Relaxed structures from a DFT study of a Si vacancy near the interface of Si3N4 on Si(001)

They can include metastable forms and reference structures, such as a clean host or a free molecule. Learned potentials proposed many of the starting structures, and made any amorphous part.

A periodic cell (H18N72Si162, charge -1, net moment 1 μB), relaxed in HSE06:
252
Lattice="11.5491 0 0 0 11.5491 0 0.5542 0.4135 28.1478" pbc="T T T"
H 7.174 2.596 0.035
Si 6.544 8.959 0.042
N 6.847 3.566 0.085
N 11.402 5.025 0.105
N 6.531 10.647 0.13
H 0.102 5.99 0.277
N 4.021 3.965 0.474
N 4.136 0.228 0.575
Si 9.692 0.467 0.811
Si 9.921 4.571 0.995
Si 9.703 8.488 0.973
Si 2.468 3.49 1.159
Si 2.529 11.541 1.247
Si 5.608 3.837 1.256
Si 2.797 7.758 1.37
Si 5.619 11.426 1.424
Si 5.19 7.863 1.569
Si 9.943 2.384 2.232
Si 2.11 5.702 2.385
Si 9.76 6.416 2.391
Si 9.615 10.222 2.494
Si 5.948 1.935 2.604
Si 5.834 5.855 2.57
Si 2.143 9.674 2.61
Si 2.245 1.831 2.715
Si 5.686 9.698 2.959
Si 8.003 2.186 3.734
Si 0.174 6.111 3.743
Si 0.18 2.182 3.804
Si 7.852 6.078 3.787
Si 0.077 9.924 3.8
Si 3.908 5.869 3.972
Si 7.804 9.869 3.968
Si 4.102 1.959 4.096
Si 3.81 9.78 4.259
Si 0.171 4.149 5.123
Si 7.92 4.103 5.129
Si 0.147 0.267 5.224
Si 7.86 0.293 5.236
Si 0.136 7.986 5.205
Si 4.034 3.979 5.315
Si 7.803 7.909 5.264
Si 3.811 7.814 5.473
Si 3.951 0.149 5.552
Si 9.821 4.079 6.531
Si 9.779 0.2 6.608
Si 2.059 4.137 6.566
Si 6.012 4.057 6.571
Si 5.873 7.868 6.625
Si 9.765 7.868 6.577
Si 5.983 0.201 6.705
Si 1.96 0.258 6.77
Si 1.853 8.066 6.859
Si 9.835 2.164 7.922
Si 9.723 9.786 7.925
Si 5.985 2.168 7.987
Si 2.052 2.259 7.967
Si 2.011 6.012 7.998
Si 5.952 5.951 7.975
Si 9.823 5.956 7.964
Si 5.888 9.772 7.999
Si 1.721 10.06 8.39
Si 7.929 2.147 9.311
Si 11.729 2.116 9.34
Si 4.018 2.179 9.296
Si 7.884 5.949 9.315
Si 3.992 5.989 9.296
Si 7.839 9.724 9.339
Si 11.703 5.939 9.405
Si 3.919 9.815 9.35
Si 0.425 11.49 10.248
Si 4.1 0.212 10.616
Si 7.962 0.162 10.578
Si 11.75 7.945 10.613
Si 11.731 4.026 10.731
Si 4.009 4.089 10.681
Si 7.899 4.058 10.712
Si 3.995 7.864 10.724
Si 7.898 7.808 10.753
Si 10.002 11.51 11.737
Si 6.036 0.217 11.926
Si 2.14 11.71 11.888
Si 5.934 4.078 12.037
Si 9.884 7.72 12.045
Si 9.825 4.016 12.08
Si 2.12 4.064 12.091
Si 2.064 7.785 12.086
Si 5.929 7.818 12.092
Si 9.909 1.928 13.125
Si 2.167 2.062 13.305
Si 5.936 2.114 13.306
Si 9.851 9.701 13.276
Si 2.101 9.819 13.283
Si 6.01 9.855 13.27
Si 2.159 5.916 13.592
Si 5.901 5.9 13.556
Si 9.821 5.879 13.566
Si 7.949 1.955 14.452
Si 4.064 9.998 14.547
Si 11.758 1.989 14.555
Si 7.919 9.718 14.635
Si 11.738 9.757 14.673
Si 4.053 2.153 14.757
Si 7.842 5.808 14.904
Si 11.777 5.897 14.967
Si 4.04 5.892 15.103
Si 7.883 11.693 15.895
Si 7.912 3.681 16.029
Si 4.136 8.195 15.952
Si 11.669 11.698 15.991
Si 4.035 0.253 16.11
Si 11.735 3.759 16.069
Si 7.805 7.844 16.118
Si 11.858 7.961 16.22
Si 4.019 3.768 16.543
H 9.634 9.787 17.13
Si 9.715 0.653 17.258
Si 9.824 3.12 17.268
Si 9.766 8.295 17.292
Si 5.928 8.507 17.435
Si 2.372 8.666 17.376
Si 6.057 11.677 17.364
Si 2.008 11.769 17.382
Si 6.202 3.171 17.615
Si 1.826 3.283 17.712
N 6.111 10.108 18.148
N 2.125 10.231 18.246
N 6.307 1.518 18.45
N 1.641 1.621 18.468
N 2.789 7.425 18.537
N 5.67 7.365 18.726
H 6.387 6.649 18.781
N 9.826 3.969 18.86
N 6.674 4.303 18.914
N 1.356 4.5 18.929
H 11.606 7.184 18.874
H 6.851 10.07 18.857
N 4.037 5.09 19.421
Si 4.194 6.825 19.395
N 11.154 9.87 19.435
Si 9.955 11.136 19.377
Si 1.376 7.327 19.522
Si 9.843 8.699 19.605
Si 8.247 4.047 19.654
Si 11.349 4.228 19.745
Si 1.267 10.136 19.776
Si 0.801 1.351 20.03
N 8.776 10.063 20.108
N 10.692 0.851 20.208
Si 6.43 1.68 20.204
Si 5.391 4.286 20.159
Si 2.489 4.884 20.244
H 10.072 1.633 20.384
N 1.655 8.72 20.54
N 7.835 2.616 20.611
N 0.517 2.907 20.65
N 5.117 2.695 20.684
N 1.757 6.32 20.801
N 1.614 11.523 20.794
H 4.008 10.229 20.89
N 9.315 7.757 20.986
H 6.156 8.688 21.023
N 8.41 5.041 21.066
N 4.166 7.158 21.175
N 10.962 5.051 21.256
N 6.006 0.567 21.507
Si 2.588 7.706 21.523
N 5.797 5.088 21.638
H 6.537 5.774 21.58
Si 8.374 9.219 21.589
Si 9.609 6.142 21.676
N 6.646 9.236 21.726
N 3.105 4.365 21.797
N 4.006 10.401 21.894
Si 11.257 3.474 22.031
Si 8.313 3.588 21.982
Si 4.897 1.796 22.148
Si 4.301 5.686 22.191
Si 2.664 11.475 22.221
Si 5.719 10.58 22.292
N 3.182 1.575 22.353
N 9.792 2.768 22.374
H 11.597 8.733 22.468
Si 2.512 3.106 22.823
H 11.018 11.58 22.81
N 11.31 7.955 23.049
N 2.414 8.079 23.108
N 0.829 3.047 23.211
N 8.98 9.545 23.224
N 9.286 6.415 23.414
N 8.007 3.811 23.694
N 5.443 2.03 23.814
Si 9.819 8.085 23.823
N 2.094 10.849 23.797
N 10.889 11.537 23.818
N 8.226 0.948 23.868
Si 9.114 2.416 23.898
N 4.232 5.934 23.899
Si 1.111 7.429 23.933
N 6.063 10.82 24.004
N 1.372 5.79 24.095
H 4.429 7.935 24.24
Si 9.229 11.083 24.185
Si 2.663 9.258 24.304
Si 6.589 0.881 24.447
N 3.084 3.522 24.366
H 0.616 5.276 24.536
Si 8.393 5.324 24.479
Si 2.839 5.196 24.737
N 4.295 8.835 24.69
Si 11.991 2.759 24.837
Si 0.801 11.554 24.772
N 7.043 6.293 24.893
Si 5.493 5.637 25.017
N 10.284 2.531 25.066
Si 4.465 2.789 25.067
N 1.397 8.45 25.315
Si 5.557 9.774 25.289
N 1.294 1.498 25.534
N 10.091 8.41 25.548
N 5.228 4.138 25.791
N 11.943 4.098 25.902
N 8.798 10.84 25.859
N 9.1 4.882 26.023
N 11.892 10.729 26.145
N 6.568 1.007 26.189
N 3.922 1.728 26.314
Si 10.304 3.73 26.257
N 6.973 8.842 26.284
Si 11.655 9.055 26.254
Si 6.764 7.076 26.445
Si 8.811 9.23 26.357
N 2.813 5.338 26.478
N 4.746 10.578 26.524
N 5.188 6.516 26.559
Si 2.305 1.727 26.946
Si 5.031 0.63 27.007
H 4.033 10.036 26.99
Si 7.989 11.942 27.041
Si 4.435 5.063 27.07
Si 1.416 4.58 27.161
H 10.26 3.256 27.641
Si 8.575 5.095 27.697
N 7.781 6.596 27.696
Si 11.982 11.092 27.826
N 9.021 1.332 27.905
N 2.063 3.195 27.941
N 11.582 9.269 28.019
N 2.02 11.901 28.003
H 8.37 7.33 28.076
H 2.967 8.355 28.088
N 8.827 9.011 28.065

A periodic cell (H18N72Si162, charge -2), relaxed in HSE06:
252
Lattice="11.5491 0 0 0 11.5491 0 0.5542 0.4135 28.1478" pbc="T T T"
H 7.169 2.572 0.07
N 6.835 3.54 0.114
N 11.386 5.008 0.107
Si 6.538 8.943 0.067
N 6.517 10.632 0.138
H 0.108 5.958 0.324
N 4.017 3.944 0.48
N 4.124 0.211 0.575
Si 9.678 0.447 0.824
Si 9.905 4.544 0.999
Si 9.696 8.468 0.98
Si 2.465 3.473 1.174
Si 5.592 3.812 1.286
Si 2.518 11.522 1.257
Si 2.785 7.741 1.381
Si 5.6 11.408 1.438
Si 5.176 7.845 1.59
Si 9.924 2.362 2.24
Si 2.107 5.679 2.394
Si 9.743 6.388 2.387
Si 9.603 10.201 2.501
Si 5.906 1.903 2.649
Si 5.815 5.834 2.594
Si 2.128 9.656 2.622
Si 2.238 1.808 2.727
Si 5.656 9.687 2.979
Si 7.98 2.161 3.744
Si 0.16 6.074 3.725
Si 0.168 2.154 3.799
Si 7.84 6.061 3.794
Si 11.612 9.9 3.814
Si 3.891 5.846 4.006
Si 7.782 9.857 3.967
Si 4.054 1.87 4.172
Si 3.781 9.751 4.292
Si 0.17 4.117 5.115
Si 7.912 4.084 5.132
Si 0.136 0.255 5.231
Si 7.816 0.278 5.244
Si 0.147 7.932 5.184
Si 4.027 3.93 5.321
Si 7.788 7.896 5.261
Si 3.779 7.798 5.526
Si 3.829 11.606 5.686
Si 9.821 4.067 6.525
Si 9.764 7.884 6.536
Si 9.753 0.187 6.577
Si 2.055 4.042 6.569
Si 6.008 4.035 6.577
Si 5.875 7.879 6.641
Si 5.944 0.156 6.722
Si 1.806 8.038 6.901
Si 1.792 11.604 6.945
Si 9.828 2.15 7.911
Si 2.049 5.947 7.946
Si 9.832 5.97 7.927
Si 10 9.793 7.908
Si 5.974 2.141 7.986
Si 2.029 2.158 7.97
Si 5.966 5.944 7.964
Si 5.976 9.758 8.061
Si 0.833 9.822 8.613
Si 3.873 9.77 9.199
Si 4.006 2.136 9.296
Si 7.927 2.148 9.303
Si 0.188 5.937 9.34
Si 4.011 5.982 9.288
Si 7.909 5.96 9.298
Si 8.015 9.745 9.283
Si 11.709 2.16 9.356
Si 0.354 11.595 10.375
Si 0.357 7.969 10.506
Si 7.979 0.167 10.573
Si 4.102 11.677 10.551
Si 4.022 4.073 10.656
Si 7.91 4.07 10.695
Si 11.736 4.07 10.735
Si 7.963 7.844 10.709
Si 4.096 7.908 10.66
Si 9.969 11.614 11.813
Si 2.169 0.199 11.88
Si 6.023 0.22 11.885
Si 5.944 4.086 12.022
Si 2.18 7.834 12.044
Si 9.965 7.824 11.963
Si 2.142 4.082 12.078
Si 9.83 4.064 12.076
Si 5.992 7.83 12.062
Si 9.9 2.005 13.175
Si 6.034 9.87 13.245
Si 2.194 2.085 13.305
Si 5.95 2.118 13.284
Si 9.87 9.754 13.278
Si 2.126 9.854 13.27
Si 5.944 5.921 13.531
Si 9.881 5.958 13.514
Si 2.188 5.949 13.557
Si 7.942 1.999 14.47
Si 4.091 10.017 14.532
Si 11.783 2.019 14.559
Si 7.932 9.737 14.627
Si 4.076 2.177 14.75
Si 11.765 9.78 14.665
Si 7.887 5.854 14.87
Si 11.813 5.928 14.948
Si 4.073 5.924 15.073
Si 4.152 8.219 15.945
Si 7.9 11.715 15.889
Si 7.931 3.731 16.031
Si 11.69 11.72 15.986
Si 4.053 0.272 16.1
Si 11.755 3.79 16.068
Si 7.816 7.869 16.112
Si 0.327 7.984 16.212
Si 4.036 3.793 16.529
H 9.651 9.805 17.14
Si 9.732 0.672 17.253
Si 9.839 3.144 17.264
Si 9.78 8.311 17.285
Si 5.939 8.527 17.434
Si 2.387 8.68 17.372
Si 6.072 11.698 17.356
Si 2.027 11.785 17.379
Si 6.214 3.207 17.611
Si 1.841 3.303 17.71
N 6.123 10.13 18.147
N 2.139 10.245 18.246
N 6.314 1.544 18.442
N 1.657 1.637 18.468
N 2.802 7.438 18.537
N 5.679 7.388 18.733
H 6.403 6.68 18.798
H 6.869 10.092 18.849
N 9.837 3.983 18.864
N 6.681 4.324 18.925
N 1.366 4.511 18.936
H 11.618 7.196 18.87
N 4.046 5.104 19.43
Si 4.204 6.839 19.4
N 11.165 9.876 19.433
Si 9.967 11.142 19.368
Si 1.388 7.338 19.519
Si 9.854 8.703 19.602
Si 8.256 4.057 19.655
Si 11.359 4.237 19.75
Si 1.278 10.146 19.772
Si 0.812 1.361 20.026
N 8.79 10.068 20.108
N 10.704 0.856 20.202
Si 6.434 1.691 20.199
Si 5.399 4.299 20.168
Si 2.497 4.896 20.248
H 10.083 1.64 20.368
N 1.665 8.731 20.538
N 7.841 2.622 20.607
N 5.124 2.706 20.69
N 0.522 2.913 20.651
N 1.761 6.331 20.801
N 1.622 11.532 20.792
H 4.011 10.24 20.888
N 9.323 7.759 20.985
H 6.17 8.711 20.997
N 8.416 5.045 21.072
N 4.17 7.165 21.183
N 10.968 5.053 21.265
N 6.008 0.573 21.501
Si 2.591 7.715 21.525
H 6.539 5.783 21.598
Si 8.383 9.222 21.587
N 5.8 5.096 21.651
Si 9.615 6.145 21.684
N 6.654 9.244 21.716
N 3.105 4.372 21.801
N 4.01 10.406 21.893
Si 11.26 3.473 22.034
Si 8.319 3.588 21.982
Si 4.902 1.799 22.149
Si 4.3 5.691 22.2
Si 2.667 11.478 22.224
Si 5.724 10.584 22.289
N 3.185 1.579 22.352
N 9.794 2.764 22.374
H 11.591 8.731 22.481
Si 2.513 3.108 22.825
H 11.013 11.574 22.815
N 11.305 7.947 23.052
N 2.408 8.079 23.111
N 0.83 3.044 23.213
N 8.98 9.54 23.226
N 9.282 6.411 23.421
N 8.006 3.804 23.692
N 5.442 2.024 23.818
Si 9.815 8.08 23.831
N 2.092 10.848 23.797
N 10.886 11.528 23.823
N 8.225 0.943 23.872
Si 9.114 2.41 23.898
N 4.227 5.932 23.908
Si 1.108 7.426 23.938
N 6.064 10.814 24.003
N 1.369 5.786 24.105
H 4.423 7.927 24.239
Si 9.225 11.075 24.194
Si 2.66 9.257 24.308
N 3.084 3.519 24.368
Si 6.588 0.874 24.454
Si 8.388 5.314 24.487
H 0.615 5.276 24.556
Si 2.836 5.191 24.748
N 4.293 8.829 24.686
Si 11.991 2.756 24.84
Si 0.798 11.549 24.779
N 7.037 6.283 24.897
Si 5.488 5.628 25.027
N 10.286 2.525 25.062
Si 4.461 2.78 25.074
N 1.392 8.449 25.316
Si 5.556 9.765 25.29
N 1.293 1.493 25.536
N 10.084 8.404 25.552
N 5.225 4.128 25.796
N 11.939 4.092 25.908
N 8.787 10.827 25.863
N 9.084 4.858 26.03
N 11.886 10.724 26.149
N 6.561 0.995 26.195
N 3.916 1.718 26.316
Si 10.299 3.716 26.264
N 6.965 8.829 26.285
Si 11.648 9.05 26.261
Si 8.799 9.218 26.366
N 2.809 5.325 26.488
Si 6.758 7.065 26.453
N 4.735 10.57 26.516
N 5.182 6.504 26.565
Si 5.023 0.618 27.013
Si 2.3 1.715 26.956
H 4.04 10.019 26.999
Si 4.431 5.049 27.082
Si 7.978 11.927 27.053
Si 1.41 4.567 27.173
H 10.262 3.224 27.641
Si 8.559 5.069 27.71
N 7.775 6.575 27.699
Si 11.972 11.083 27.835
N 9.014 1.316 27.908
N 2.058 3.18 27.947
N 11.571 9.259 28.021
N 2.013 11.886 28.005
H 8.359 7.306 28.092
H 2.96 8.335 28.097
N 8.818 8.995 28.07

A periodic cell (H18N72Si162, charge -3, net moment 1 μB), relaxed in HSE06:
252
Lattice="11.5491 0 0 0 11.5491 0 0.5542 0.4135 28.1478" pbc="T T T"
H 7.183 2.563 0.042
N 6.844 3.53 0.083
N 11.384 5.008 0.097
Si 6.547 8.942 0.076
N 6.523 10.631 0.13
H 0.136 5.938 0.355
N 4.03 3.943 0.476
N 4.134 0.21 0.574
Si 9.685 0.444 0.83
Si 9.908 4.544 1
Si 9.704 8.464 0.985
Si 2.476 3.473 1.173
Si 5.614 3.806 1.27
Si 2.527 11.521 1.26
Si 2.799 7.74 1.38
Si 5.613 11.409 1.439
Si 5.19 7.838 1.595
Si 9.933 2.363 2.244
Si 2.12 5.673 2.386
Si 9.755 6.385 2.389
Si 9.616 10.197 2.505
Si 5.924 1.906 2.642
Si 5.848 5.817 2.574
Si 2.142 9.654 2.622
Si 2.249 1.809 2.727
Si 5.673 9.688 2.977
Si 0.176 6.077 3.726
Si 0.177 2.151 3.802
Si 7.992 2.159 3.75
Si 7.855 6.065 3.803
Si 0.078 9.895 3.82
Si 3.926 5.82 3.967
Si 7.797 9.857 3.973
Si 4.074 1.87 4.164
Si 3.799 9.738 4.291
Si 0.18 4.119 5.119
Si 7.921 4.084 5.139
Si 0.152 0.253 5.236
Si 0.189 7.928 5.194
Si 7.836 0.275 5.257
Si 4.029 3.927 5.319
Si 7.818 7.9 5.277
Si 3.803 7.751 5.476
Si 3.845 11.612 5.668
Si 9.83 4.073 6.533
Si 9.773 0.174 6.595
Si 6.009 4.036 6.579
Si 2.06 4.053 6.582
Si 5.88 7.878 6.629
Si 9.8 7.903 6.553
Si 5.949 0.151 6.723
Si 1.891 8.076 6.865
Si 1.822 11.592 6.93
Si 9.833 2.15 7.915
Si 2.045 5.984 7.93
Si 9.841 5.981 7.933
Si 5.97 2.139 7.987
Si 2.022 2.151 7.96
Si 5.964 5.949 7.965
Si 10.04 9.798 7.96
Si 5.942 9.753 8.068
Si 0.935 9.845 8.659
Si 3.806 9.77 9.186
Si 3.994 2.137 9.293
Si 7.924 2.148 9.303
Si 0.193 5.974 9.349
Si 3.998 5.986 9.282
Si 7.907 5.967 9.298
Si 8.003 9.746 9.266
Si 11.709 2.158 9.366
Si 0.315 11.592 10.396
Si 0.31 8.004 10.54
Si 4.068 11.675 10.549
Si 7.962 0.164 10.572
Si 4.01 4.076 10.652
Si 7.902 4.074 10.693
Si 11.726 4.087 10.719
Si 4.058 7.91 10.657
Si 7.949 7.852 10.712
Si 9.947 11.629 11.828
Si 2.139 0.208 11.887
Si 5.999 0.219 11.876
Si 5.932 4.088 12.018
Si 2.144 7.832 12.05
Si 9.943 7.804 11.988
Si 2.126 4.087 12.075
Si 9.823 4.072 12.074
Si 5.967 7.837 12.05
Si 9.874 2.015 13.182
Si 6.016 9.872 13.243
Si 2.179 2.092 13.309
Si 5.931 2.119 13.28
Si 9.852 9.752 13.279
Si 2.111 9.857 13.269
Si 5.926 5.926 13.527
Si 9.847 5.954 13.531
Si 2.171 5.952 13.559
Si 7.919 2.007 14.476
Si 4.075 10.019 14.533
Si 11.764 2.023 14.559
Si 7.916 9.74 14.626
Si 11.749 9.781 14.665
Si 4.061 2.183 14.752
Si 7.861 5.846 14.882
Si 11.793 5.927 14.948
Si 4.055 5.923 15.072
Si 4.142 8.218 15.943
Si 7.884 11.717 15.89
Si 7.906 3.73 16.042
Si 11.678 11.721 15.985
Si 4.042 0.275 16.099
Si 11.74 3.791 16.071
Si 7.801 7.87 16.112
Si 11.864 7.983 16.211
Si 4.029 3.796 16.533
H 9.638 9.805 17.149
Si 9.719 0.672 17.252
Si 9.824 3.144 17.263
Si 9.767 8.309 17.282
Si 5.928 8.526 17.433
Si 2.377 8.678 17.37
Si 6.058 11.697 17.359
Si 2.017 11.785 17.376
Si 6.199 3.2 17.616
Si 1.833 3.304 17.707
N 6.107 10.128 18.153
N 2.134 10.245 18.247
N 6.303 1.538 18.452
N 1.65 1.636 18.47
N 2.796 7.438 18.541
N 5.673 7.385 18.735
H 6.39 6.668 18.782
H 6.859 10.09 18.848
N 9.83 3.981 18.868
N 6.673 4.32 18.931
N 1.36 4.512 18.938
H 11.61 7.195 18.876
N 4.041 5.103 19.434
Si 4.199 6.837 19.399
N 11.161 9.875 19.434
Si 9.962 11.142 19.365
Si 1.382 7.338 19.521
Si 9.85 8.701 19.598
Si 8.249 4.054 19.656
Si 11.353 4.235 19.749
Si 1.273 10.145 19.771
Si 0.808 1.359 20.024
N 8.786 10.066 20.108
N 10.7 0.853 20.206
Si 6.429 1.689 20.202
Si 5.394 4.298 20.171
Si 2.491 4.896 20.249
H 10.081 1.638 20.368
N 1.659 8.731 20.541
N 7.838 2.619 20.61
N 5.122 2.705 20.697
N 0.519 2.911 20.651
N 1.757 6.332 20.804
N 1.619 11.531 20.794
H 4.013 10.242 20.885
N 9.322 7.757 20.985
H 6.171 8.714 20.993
N 8.413 5.042 21.075
N 4.167 7.165 21.184
N 10.966 5.052 21.265
N 6.007 0.57 21.505
Si 2.588 7.715 21.525
H 6.536 5.782 21.598
Si 8.383 9.22 21.585
N 5.796 5.096 21.654
Si 9.612 6.144 21.682
N 6.653 9.241 21.718
N 3.101 4.372 21.802
N 4.01 10.404 21.892
Si 11.26 3.472 22.034
Si 8.319 3.585 21.983
Si 4.902 1.796 22.154
Si 4.297 5.692 22.2
Si 2.666 11.476 22.223
Si 5.724 10.581 22.291
N 3.186 1.577 22.355
N 9.796 2.762 22.373
H 11.595 8.725 22.476
Si 2.514 3.107 22.826
H 11.018 11.569 22.814
N 11.308 7.946 23.053
N 2.41 8.077 23.112
N 0.832 3.043 23.213
N 8.982 9.538 23.224
N 9.284 6.41 23.418
N 8.009 3.801 23.693
N 5.445 2.022 23.819
Si 9.818 8.079 23.831
N 2.095 10.844 23.796
N 10.89 11.524 23.822
N 8.228 0.94 23.869
Si 9.117 2.407 23.897
N 4.227 5.932 23.908
Si 1.111 7.425 23.941
N 6.066 10.812 24.003
N 1.37 5.785 24.108
H 4.427 7.924 24.239
Si 9.229 11.072 24.193
Si 2.664 9.254 24.31
N 3.087 3.517 24.368
Si 6.592 0.871 24.455
Si 8.392 5.312 24.485
H 0.619 5.275 24.565
N 4.298 8.827 24.683
Si 11.997 2.752 24.84
Si 2.838 5.189 24.751
Si 0.801 11.545 24.78
N 7.04 6.279 24.892
Si 5.49 5.627 25.025
N 10.291 2.521 25.059
Si 4.464 2.777 25.075
N 1.396 8.448 25.317
Si 5.563 9.761 25.292
N 1.3 1.489 25.532
N 10.088 8.403 25.551
N 5.227 4.127 25.793
N 11.946 4.086 25.908
N 8.79 10.823 25.858
N 9.096 4.859 26.021
N 11.889 10.722 26.15
N 6.568 0.995 26.192
N 3.923 1.712 26.313
Si 10.305 3.713 26.261
N 6.971 8.826 26.277
Si 11.652 9.049 26.264
Si 6.763 7.065 26.449
Si 8.802 9.214 26.366
N 2.813 5.325 26.488
N 4.74 10.569 26.513
N 5.187 6.504 26.56
Si 5.031 0.616 27.015
Si 2.307 1.71 26.956
H 4.057 10.014 27.009
Si 4.437 5.049 27.083
Si 7.986 11.924 27.051
Si 1.417 4.563 27.176
H 10.26 3.217 27.635
Si 8.57 5.066 27.704
N 7.787 6.573 27.686
Si 11.979 11.082 27.839
N 9.027 1.309 27.901
N 2.069 3.175 27.941
N 11.576 9.257 28.02
N 2.023 11.881 28.002
H 8.362 7.302 28.093
H 2.986 8.337 28.092
N 8.824 8.993 28.068
